Simulation summary

Task: estimate the ωB97X-D3(BJ) result for gaseous SiF3(OEt) (name: ethoxytrifluorosilane).
Answer: zero-point energy 2.216 eV

Task: estimate the RPBE on r²SCAN+rVV10 geometries result for a shorted FeCAP made of (111)-oriented Pca21 HfO2 and (0001)-oriented, nitrogen-terminated MoN electrodes (6 cation planes thick, NiAs-type MoN strained to fit the film, abrupt single-domain model, polarization counted from cubic fluorite) (remark: the same calculation in HSE06 missed its lab check; the electrode is strained by up to 5.9%; an electrode reconstructed).
Answer: electron barrier (interface that the polarization points away from) 3.11 eV, electron barrier (interface that the polarization points toward) 2.92 eV, hole barrier (interface that the polarization points away from) 1.40 eV and hole barrier (interface that the polarization points toward) 1.60 eV

Task: estimate the r²SCAN+rVV10 result for a single Ni adatom on suspended single-layer 1H-MoS2 containing one S vacancy in its upper face, at 6% biaxial tension (where it lands from below) (remark: this method missed its lab check).
Answer: height above the sheet's mid-plane -1.53 Å

Task: estimate the r²SCAN + T-matrix and Boltzmann transport result for F_N in c-BN (charge +1, 1 unpaired electron, no free-carrier scattering, 1e20 defects/cm³) (remark: this method missed its lab check on dopants that give free carriers; the defect's scattering is probably a little low; leaves out scattering by the defect's spin or reorientation; rough, as an atom is too loosely held to be harmonic).
Answer: lattice thermal conductivity at 200 K 377 W/(m K), lattice thermal conductivity at 400 K 292 W/(m K) and lattice thermal conductivity at 600 K 250 W/(m K)

Task: estimate the transition-state theory on HSE06-D3(BJ)//r²SCAN+rVV10 with a CCSD(T) cluster correction result for the reaction O-SiH3* + NH2 → O-SiH2* + NH3 (hydrogen abstraction by a radical; following O-H* + SiH3(NiPr2) → O-SiH3* + HNiPr2; the grafted Si is bonded to one O of the surface) on (101) face of α-cristobalite (SiO2) bearing 4.9 single silanols (≡Si–OH) per square nanometre (1.63 nm² cell) (remark: not checked against measurements; depends by tenths of an eV on whether the radical is hydrogen-bonded; depends on whether the radical takes a hydrogen bond).
Answer: log10 of the rate of crossing the barrier in s⁻¹ (from the gas at 1 Torr, per free site, 100 °C) 1.6, log10 of the rate of crossing the barrier in s⁻¹ (from the gas at 1 Torr, per free site, 200 °C) 1.6, log10 of the rate of crossing the barrier in s⁻¹ (from the gas at 1 Torr, per free site, 300 °C) 1.7, log10 of the rate of crossing the barrier in s⁻¹ (from the gas at 1 Torr, per free site, 400 °C) 1.8, log10 of the rate constant of crossing the barrier in s⁻¹ (from the adsorbed state, 100 °C) 5.8 and log10 of the rate constant of crossing the barrier in s⁻¹ (from the adsorbed state, 200 °C) 6.9

Q: What does optB88-vdW//rev-vdW-DF2 give for the reaction Al(CH3)3Cl* + MoOCl3* → Al(CH3)2Cl* + MoO(CH3)Cl3* on Mo(321) (remark: this method puts whole depositions too far uphill)?
A: The reaction energy (each species adsorbed separately) is -0.35 eV.

Q: What does ωB97M-V//r²SCAN+rVV10 give for the reaction Li(hfac)* → Li vacancy + Li(hfac)(g) at a top Li atom (originally bonded to 5 F) on (100) facet of LiF (1.18 nm² cell) (remark: not checked against measurements)?
A: The desorption energy of the etch product is 2.35 eV.

Task: estimate the r²SCAN on r²SCAN+rVV10 geometries result for a surface Si atom (bonded to H and 3 Si; 0.5 Å below the adsorbate-free surface's top heavy atom) beside intact adsorbed SiH3(NiPr2) on pristine p(2×2)-reconstructed Si(100) with buckled dimers (coverage 0.85 per nm²) (remark: at best metastable, as a reacted form is lower).
Answer: Bader charge of Si (ground state) 0.01 e and Bader charge of Si (with the core hole, counting its charge) -0.83 e

Task: estimate the dielectric-dependent range-separated hybrid r²SCAN result for Na-for-In substitution in a freestanding monolayer of InSe (remark: the defect holds the carrier little better than the perfect sheet does; the same atoms are lower as another defect; one charge is never the lowest in HSE06 (negative U); such values missed their lab check).
Answer: transition level above valence band (+1/0) 0.26 eV, transition level below conduction band (+1/0) 2.91 eV and transition level relative to the vacuum level (+1/0) -6.68 eV

Task: estimate the r2SCAN result for an O atom (bonded to 1 Ga and 2 Zn; to 1 In, 1 Ga and 1 Zn without the defect; 1.55 Å from the defect) at interstitial H (charge -1; as a hydroxyl; nearest metals Ga at 2.5 Å, Zn at 2.6 Å, Zn at 2.7 Å, In at 2.7 Å and Zn at 2.8 Å) in InGaZnO4 (amorphous, quench rate = 270 K/ps) (remark: such values missed their lab check; a learned potential made the glass; it may ionize in a larger cell; metals trap two of the electrons, and in HSE06 such forms are almost never as stable as charge +1; includes a lasting rearrangement of the glass).
Answer: quadrupole coupling C_Q of ¹⁷O -4.35 MHz and field-gradient asymmetry η 0.74

Task: estimate the PBEsol ΔSCF on r²SCAN+rVV10 geometries result for a surface Al atom (bonded to H and 3 N; 0.1 Å above the adsorbate-free surface's top heavy atom) beside reacted SiH4 (split into SiH3 (on N) and H (on Al)) on bare AlN(10-10) surface (coverage 1.08 per nm²) (remark: its lab check passed, but had no case like this; its calibration, in a metal, may not carry over; other products may be lower).
Answer: core-level Al 2p3/2 binding energy (from the vacuum level of the adsorbate-free surface, calibrated to one measured line) 77.95 eV

Task: estimate the PBEsol with a finer k-mesh on r²SCAN+rVV10 geometries result for a ferroelectric o-phase (Pca21) Hf0.5Zr0.5O2 (111) layer between two grounded Ru (0001) contacts (6 cation planes thick, ordered alloy, hcp Ru strained to fit the film, abrupt single-domain model, polarization counted from cubic fluorite, with 1 O removed for each outermost cation at its top interface, polarized toward the top interface) (remark: the same calculation in HSE06 missed its lab check).
Answer: electron barrier (interface that the polarization points away from) 1.46 eV, electron barrier (interface that the polarization points toward) 1.23 eV, hole barrier (interface that the polarization points away from) 2.55 eV and hole barrier (interface that the polarization points toward) 2.78 eV

Q: What does r2SCAN give for an H atom (neighbours In at 1.75 Å (which has 4 O); nearest O at 2.44 and 2.63 Å) at interstitial H (charge -1; as H on metal; nearest metals In at 1.8 Å, In at 2.5 Å, In at 2.9 Å, In at 3.2 Å and Zn at 3.3 Å) in amorphous InGaZnO_x (In/Ga/Zn molar ratio 2/1/3) (remark: such values missed their lab check, which had only other elements; a learned potential made the glass; usually not the lowest form at this charge)?
A: The quadrupole coupling C_Q of ²H is 0.057 MHz and the field-gradient asymmetry η is 0.05.

Task: estimate the HSE06 on r²SCAN geometries result for an O atom (bonded to 2 In and 2 Zn; 3.71 Å from the defect) at an O vacancy (charge 0; the missing O was bonded to 2 In and 1 Zn; nearest metals In at 1.7 Å, Zn at 1.7 Å, In at 1.8 Å, Zn at 3.4 Å and Zn at 3.5 Å) in indium zinc oxide (amorphous, 1 In per 1 Zn) (remark: such values missed their lab check; a learned potential made the glass).
Answer: quadrupole coupling C_Q of ¹⁷O -2.07 MHz

Q: What does r2SCAN give for Hg_Zr in monoclinic ZrO2 (P2_1/c, no. 14) (charge -2)?
A: The Bader charge of O (one atom 3.7 Å from the defect's centre) is -1.31 e, the Bader charge of Zr (one atom 3.9 Å from the defect's centre) is 2.63 e and the Bader charge of O (one atom 4.6 Å from the defect's centre) is -1.36 e.

Task: estimate the rev-vdW-DF2 result for an ordered monolayer of the amine C12H27N (R-NH2 → RNH2*, R = dodecyl) on unmodified tungsten (110) (remark: not checked against measurements; a small difference, which magnifies errors).
Answer: reaction energy per added molecule (on going from 3.54 to 4.04 per nm², negative if favourable) -1.5 eV and reaction energy per added molecule (on going from 4.04 to 4.72 per nm², negative if favourable) -1.9 eV

Task: estimate the HSE06 (relaxed in HSE06) result for one N atom replacing one O atom in amorphous Ga-Zn oxide (Ga:Zn atomic ratio 5:1) (at an O site originally bonded to Ga at 1.80 Å, Ga at 1.83 Å, Zn at 2.03 Å) (remark: a learned potential made the glass; not checked against measurements, and a related check on crystals missed; the RPA puts such levels lower in energy; one site in one model).
Answer: transition level below conduction band (+1/-1) 1.48 eV

Task: estimate the LAK on r²SCAN geometries result for an O atom (bonded to 2 In, 1 Ga and 1 Zn; 3.65 Å from the defect) at interstitial H (charge -1; as a hydroxyl; nearest metals Ga at 2.3 Å, Zn at 2.5 Å, Ga at 2.6 Å, In at 2.8 Å and In at 2.8 Å) in amorphous In-Ga-Zn oxide (In:Ga:Zn = 3:2:1) (remark: such values missed their lab check; a learned potential made the glass; metals trap two of the electrons, and in HSE06 such forms are almost never as stable as charge +1; includes a lasting rearrangement of the glass).
Answer: quadrupole coupling C_Q of ¹⁷O 2.89 MHz

Q: What does RPBE//rev-vdW-DF2 give for the reaction Co(CH2CHCH2)(CO)3* → Co(CO)3* + CH2CHCH2* on Al/Co-terminated CoAl(110) (remark: this method puts whole depositions too far uphill)?
A: The reaction energy (each species adsorbed separately) is -2.49 eV.

Q: What does transition-state theory on rev-vdW-DF2//r²SCAN+rVV10 give for the reaction Ru(tmm)(CO)3 → Ru(tmm)(CO)2* + CO (Ru(tmm)(CO)3 = tricarbonyl(trimethylenemethane)ruthenium) at a full inhibitor layer of (dimethylamino)trimethylsilane (bound by SiMe3(NMe2) + H* → SiC3H9* + C2H7N; 2.0 per nm²), less one molecule per cell, on β-Si3N4(0001) with 6.0 OH and 6.0 NH per nm² (1.50 nm² cell, gas at 10 Pa) (remark: not checked against measurements; an unconfirmed saddle; the slab has a lower form; with estimated vibrations)?
A: The log10 of the net rate per site in s⁻¹, ignoring competing reactions (150 °C) is -13.7, the log10 of the net rate per site in s⁻¹, ignoring competing reactions (250 °C) is -11.1 and the log10 of the net rate per site in s⁻¹, ignoring competing reactions (350 °C) is -9.3.

Q: What does HSE06 (partly with r²SCAN force constants) + T-matrix and Boltzmann transport give for Zr_C in 3C-SiC (neutral, Zr relaxed off the site, like an interstitial beside a vacancy) (remark: the same calculation in r2SCAN missed its lab check; may not be converged in the phonon mesh; rough, as it's largely extrapolated to long waves; from a small supercell, whose images affect the defect strongly)?
A: The lattice thermal conductivity at 300 K (1e21 defects/cm³) is 51.0 W/(m K).

Q: What does PBEsol give for tetragonal (P42/nmc) Hf0.5Zr0.5O2 with Ba on 3.12% of the cation sites and compensating vacancies on 1.56% of the O sites (clamped to the polar phase's (111) plane at +2% biaxial strain, in its own lowest orientation, one quasi-random Zr16Hf15BaO63 cell) (remark: not checked against measurements; the tetragonal cell is distorted, and is tetragonal only on average)?
A: The theoretical band gap (counting any defect levels) is 3.77 eV.

Task: estimate the harmonic transition-state theory on rev-vdW-DF2 result for dissociation of adsorbed Al(CH3)2ClI into Al(CH3)2Cl* and I* on Al-terminated θ-CuAl2(001) (remark: this method missed its lab check on barriers; the saddle has no imaginary mode on a rigid slab).
Answer: log10 of the forward rate constant in s⁻¹ (200 °C) 11.1, log10 of the forward rate constant in s⁻¹ (300 °C) 11.2, log10 of the forward rate constant in s⁻¹ (400 °C) 11.2 and log10 of the backward rate constant in s⁻¹ (300 °C, per site at unit coverages) 9.7

Q: What does transition-state theory on optB88-vdW//r²SCAN+rVV10 (no better than guessing on published processes) give for the initial uptake of tricarbonyl(trimethylenemethane)ruthenium after the inhibitor ethanol (100 Pa; a layer with a one-molecule gap in each cell wherever it stays) on clean Mo(110) vs. amorphous SiO2 with 4.1 OH/nm² (precursor at 10 Pa) (remark: r2SCAN+rVV10 missed its lab check on sticking probabilities; first steps on ideal surfaces, not a film's selectivity; one patch of a glass that a learned potential made; the reference surface relaxed to a lower form; the slab has a lower form; this approach missed its lab check on selectivity; uptake on Mo(110) is rough)?
A: The log10 of the uptake rate on Mo(110) over that on SiO2 (150 °C) is -7.7.

Task: estimate the PBEsol result for Cl_i in cubic diamond (C) (charge -1) (remark: from a small supercell, whose images affect the defect strongly).
Answer: on-site force constant of Cl (softest direction) 14.5 eV/Å², on-site force constant of Cl (intermediate direction) 50.0 eV/Å² and on-site force constant of Cl (stiffest direction) 89.4 eV/Å²

Q: What does ωB97M-V//r²SCAN+rVV10 give for AlBr3/hydroxylated α-Al2O3(0001), bridging OH density 15.3 nm⁻² (coverage 0.73 per nm², intact) (remark: not checked against measurements; counts from the monomer, though the vapour can be largely dimers)?
A: The adsorption energy (negative if bound) is -3.01 eV.

Q: What does RPBE//rev-vdW-DF2 give for Ru(0001) slab with adsorbed cyclo[C(C(CH3)2)CH(O)CHC(CH2)CHCH] (remark: the same calculation in rev-vdW-DF2 missed its lab check)?
A: The formation energy (against CH4(g), H2O(g) and H2(g)) is 11.81 eV.

Q: What does r²SCAN with HSE06 band edges + a polaron self-interaction correction give for Al_Zr in ordered Hf0.5Zr0.5O2 (P-1, no. 2) (an ordered alloy) (remark: a charge may not be stable; the host's gap may be too narrow; the carriers probably lie mostly on the host's atoms; this method missed its lab check)?
A: The transition level above valence band (0/-1) is 1.20 eV and the transition level below conduction band (0/-1) is 4.18 eV.

Q: What does LAK on r²SCAN geometries give for an In atom (neighbours O at 1.98, 2.05, 2.08 and 2.10 Å; nearest metal Ga at 3.17 Å; 3.45 Å from the defect) at interstitial H (charge +1; as a hydroxyl; nearest metals In at 2.6 Å, In at 2.6 Å, Ga at 2.7 Å, In at 3.1 Å and Zn at 3.2 Å) in amorphous In-Ga-Zn oxide (In:Ga:Zn = 10:1:1) (remark: such values missed their lab check, which had only other elements; a learned potential made the glass; the sign means little, as η is near 1)?
A: The quadrupole coupling C_Q of ¹¹⁵In is 224 MHz and the field-gradient asymmetry η is 0.99.

Task: estimate the PBEsol result for wurtzite-structure AlN containing 8.33 at.% zinc and 8.33 at.% zirconium relative to total cations ((0001) film at -2% biaxial strain, one quasi-random Al40Zn4Zr4N48 cell) (remark: not checked against measurements).
Answer: static permittivity perpendicular to c (at fixed strain) 9.17 and static permittivity along c (at fixed strain) 11.93

Task: estimate the harmonic transition-state theory on r²SCAN+rVV10//rev-vdW-DF2 result for the reaction SiN(CH3)2* → N(CH3)2* + Si* on Si/Ti-terminated C54-TiSi2(131) (axes a < b < c) (remark: the same calculation in rev-vdW-DF2 missed its lab check on barriers).
Answer: log10 of the forward rate constant in s⁻¹ (200 °C) 9.3, log10 of the forward rate constant in s⁻¹ (300 °C) 10.0, log10 of the forward rate constant in s⁻¹ (400 °C) 10.6 and log10 of the backward rate constant in s⁻¹ (300 °C, per site at unit coverages) 9.5

Task: estimate the HISS result for nitrogen incorporated in place of oxygen in an amorphous oxide of In, Ga and Zn in the atomic ratio 5:1:6 (remark: a learned potential made the glass; not checked against measurements, and a related check on crystals missed).
Answer: standard deviation over sites of the transition level (+1/-1) 0.35 eV and standard deviation over sites of the transition level above valence band (+1/-1) 0.36 eV